Computed values

hexagonal ordered HgS₀.₅Se₀.₅ (space group No. 186) was studied in r2SCAN, where its density equals 7.656 g/cm³, its mean distance to the closest neighbouring atom equals 2.592 Å, its unit-cell edge length a equals 4.279 Å, its c equals 14.02 Å and its average Hg-site bond length (4 nearest neighbors) equals 2.624 Å. Within PET-MAD-S 1.6 (machine-learned potential), monoclinic Sr₂PbSiCl₂ (space group No. 15) is found to have a ΔH_f of -1.46 eV atom⁻¹. rhombohedral Bi₂S₃ (bismuth sulfide) (space group No. 166) was studied in rVV10, where its calculated direct gap E_g,dir equals 0.506 eV. Experiment gives Bi2S3 (Pnma) a smallest direct gap of 1.7 eV (electrodeposited film). Within r2SCAN, rhombohedral W₂CoIr₃ intermetallic (space group No. 166) (remark: not the ground state; doubtful; without LO-TO splitting) is found to have a top zone-centre optical mode of 385 cm⁻¹. Within r2SCAN, rhombohedral BeCd₂ZnTe₄ (beryllium cadmium zinc telluride) (space group No. 160) (remark: without LO-TO splitting) is found to have a top zone-centre optical mode of 460 cm⁻¹. Within WC, trigonal Ra₂ZnF₆ (radium zinc fluoride) (space group No. 164) (remark: doubtful) is found to have a directional harmonic mean hole mass ⟨1/m_h*⟩⁻¹ of 3.211 m0. ZrScRu2Co4C2 (space group I4/mmm) was studied in r2SCAN, where its ΔH_f equals -0.24 eV atom⁻¹. Within PBEsol, trigonal ordered Si₀.₅Ge₀.₅ (space group No. 164) is found to have a bulk elastic modulus of 81 GPa. Within PBEsol, Na2Li3InO4 (space group C2) is found to have a bulk elastic modulus of 63 GPa. Within PBEsol, tetragonal ordered In₀.₇₅Ga₀.₂₅P (space group No. 115) is found to have a V/N of 24.0 Å³/atom. Within HSE06, Sr3ZnMg3Si2 (space group P-62m) is found to have a calculated energy band gap of 0.00 eV. monoclinic ordered LaTa₀.₅Nb₀.₅O₄ (space group No. 8) was studied in LDA, where its electron effective mass equals 1.09 m0. Within r2SCAN, monoclinic Ba₃SSe₂ (space group No. 15) (remark: without LO-TO splitting) is found to have a top zone-centre optical mode of 185 cm⁻¹. ZrTiHfN3 (space group Imm2) was studied in PBEsol, where its density equals 9.117 g/cm³, its mean distance to the closest neighbouring atom equals 2.189 Å, its unit-cell edge length a equals 3.138 Å, its unit-cell edge length b equals 4.441 Å, its c equals 9.401 Å and its average Hf-site bond length (6 nearest neighbors) equals 2.216 Å. Co3Ga2B2 (space group Cmmm) was studied in HSEsol, where its V/N equals 9.4 Å³/atom. tetragonal TaCu₂ intermetallic (space group No. 139) was studied in vdW-DF-C09, where its V/N equals 13.5 Å³/atom.